With r²SCAN, we obtain for RhBi on F-terminated diamond(110) an interfacial energy σ of -4.23 J m⁻².

Calculations on the Ta2B/6H-SiC(000-1) metal-semiconductor junction with r²SCAN yield an interfacial energy σ of 2.53 J m⁻².

With r2SCAN+rVV10, we obtain for rock-salt TbTe(100) on a cubic TaN(100) substrate a work of separation of 1.27 J m⁻², a shortest nearest-neighbour distance across the interface of 2.33 Å and a junction contact potential of 0.18 eV.

Calculations on P63/mmc WSe2(0001) on Fm-3m CaF2(111) with r2SCAN+rVV10 yield a work of separation of 0.25 J m⁻², a shortest nearest-neighbour distance across the interface of 3.18 Å and an interface dipole Δ of 0.00 eV.

With r²SCAN, we obtain for the Sc/GaP(100) metal-semiconductor junction an interfacial energy σ of -2.97 J m⁻².

With r2SCAN with hybrid band edges, we obtain for GaN with a Si0.6Ca0.4O1.6 overlayer (remark: a learned potential made the glass) a hole tunneling barrier of 1.443 eV.

With r2SCAN+rVV10, we obtain for MAX-phase Ti2AlN(0001) on an orthorhombic KAs(010) substrate (remark: this method failed a lab check: work of separation) a work of separation of 1.92 J m⁻².

With r²SCAN, we obtain for Cr3Si on InGaAs2(110) an interfacial energy σ of 2.22 J m⁻².

With r2SCAN with HSE06 band edges, we obtain for the PdAs2/BP(001) metal-semiconductor junction (remark: this method failed its lab check) an n-SBH of 0.70 eV and a p-SBH of 1.25 eV.

With r2SCAN+rVV10, we obtain for cubic BaO(100) on a tetragonal AlInAs2(001) [zincblende (100)] substrate a work of separation of 0.81 J m⁻², a shortest nearest-neighbour distance across the interface of 2.10 Å and an interface dipole Δ of -2.20 eV.

Calculations on R3c Ag3AsS3(11-20) on P21/c GeS2(001) with r2SCAN+rVV10 with HSE06 band edges yield a band offset VBM(Ag3AsS3) − VBM(GeS2) of 2.29 eV and a band offset CBM(Ag3AsS3) − CBM(GeS2) of 0.61 eV.

With r2SCAN+rVV10, we obtain for Au(111) on Na2O(110) (antifluorite structure) (remark: this method failed a lab check: a work of adhesion's change between two substrates) a work of separation of 1.05 J m⁻², an effective work of adhesion min(W_sep, 2γ_metal) of 1.05 J m⁻² and a Young–Dupré contact angle of 98 °.

Calculations on Si(001)/ScSi(010) heterointerface with C atoms occupying Si sites (1.69×10¹⁴ per cm²) with HSE (remark: another sort of site lies lower; a lone dopant may differ; an idealized interface; the same calculation in r2SCAN failed its lab check) yield an energy change on moving the impurity from bulk silicon to the interface of -0.56 eV, a dopant energy at the interface relative to that in bulk ScSi of -1.41 eV and an energy to move the dopant from the silicon interior to the ScSi interior of 0.85 eV.

With r2SCAN+rVV10, we obtain for orthorhombic CuTe(001) on an orthorhombic GeSe(100) substrate (remark: this method failed a lab check: work of separation) a work of separation of 0.35 J m⁻².

With r2SCAN+rVV10, we obtain for tetragonal Ca4As2O(001) on a monoclinic Y2SiO5(10-1) substrate a work of separation of 1.48 J m⁻², a shortest nearest-neighbour distance across the interface of 2.22 Å and an interface dipole Δ of -0.30 eV.

With a dielectric-dependent hybrid + SOC, we obtain for the junction between PbTiO3 and Pb0.5Ba0.5TiO3, coherently strained to (001)-oriented PbTiO3 a band offset VBM(PbTiO3) − VBM(Ba0.5Pb0.5TiO3) of 0.102 eV, a calculated bandgap of PbTiO3 of 2.467 eV and a calculated bandgap of Pb0.5Ba0.5TiO3 of 2.518 eV.

With dielectric-dependent PBE0, we obtain for SiGe3 with a Ta0.9Ca0.1O2.35 overlayer (remark: a learned potential made the glass; this method failed its lab check) a calculated forbidden gap width of the dielectric of 5.727 eV.

Calculations on ScAs on AlSb(001) with r2SCAN with HSE06 band edges (remark: this method failed a lab check: a barrier's change between two contacts on one III–V crystal; this method failed a lab check: a barrier's change between two nitrides or other such compounds on Si or Ge) yield an n-SBH of 0.49 eV and a p-SBH of 1.08 eV.

Calculations on largely disordered Cr3Y/HfO2, interfacial oxygen 2 nm⁻² with r²SCAN (remark: a learned potential made the glass; this method failed its lab check) yield a WF_eff of 3.386 eV.

With HSE06 + SOC, we obtain for In0.375Al0.625As0.9375Sb0.0625/AlAs0.3125P0.4375Sb0.25 on In0.25Ga0.75As(001) a band offset CBM(AlAs0.3125P0.4375Sb0.25) − CBM(In0.375Al0.625As0.9375Sb0.0625) of -0.198 eV, a band offset VBM(In0.375Al0.625As0.9375Sb0.0625) − VBM(AlAs0.3125P0.4375Sb0.25) of 0.116 eV, a calculated bandgap of In0.375Al0.625As0.9375Sb0.0625 of 1.566 eV and a calculated bandgap of AlAs0.3125P0.4375Sb0.25 of 1.484 eV.

With r2SCAN+rVV10 with HSE06 band edges, we obtain for the Os(0001)/HfSiO4(100) (zircon structure) interface an n-SBH of 3.03 eV.

Calculations on ScNiGa2 on Si(001) with r2SCAN with HSE06 band edges (remark: this method failed its lab check) yield an n-SBH of 0.22 eV and a p-SBH of 0.89 eV.

Calculations on Pb(111) on Zr-ended CaZrO3(010) (orthorhombic perovskite structure) with r2SCAN+rVV10 with HSE06 band edges yield an n-SBH of 2.15 eV.

With r²SCAN, we obtain for amorphous Si1O1.71N0.19 on monolayer WSe2 (remark: a learned potential made the glass; this method failed its lab check) a density of the dielectric of 2.292 g cm⁻³ and an electronic contribution to the insulator's dielectric constant of 2.270.